Simulation summary

Sr₂FeCuO₄ (C2/m), at a pressure of 4.5 GPa | r2SCAN+rVV10 | net magnetic moment μ: 0.00 μB/atom
Hf₇P₃ (P6₃mc) | DFT-r2SCAN | density: 12.01 g/cm³ | average distance from each atom to its closest neighbor: 2.608 Å | a-axis lattice constant: 9.004 Å | lattice constant c: 5.288 Å | average distance from the Hf site to the atoms in its nearest-neighbour shell: 2.632 Å
Li₂PbCrO₄ (I4̄2m) | AM05+U | net magnetic moment μ: 0.25 μB/atom
L12 YPd3 (Pm-3m) | SCAN | DOS within ~0.2 eV of E_F: 0.486 states/eV per atom | average Fermi velocity: 4.621 10⁵ m/s